r²SCAN+U predicts that O4RhV [P43] has a calculated bandgap of 0.62 eV.